Calculated properties

c-CCCH2CHCCCHCH2/Ir(211) / rev-vdW-DF2 / nearest surface Ir distance from adsorbate C 2.09 Å / maximum C-C bond length within the adsorbate 1.54 Å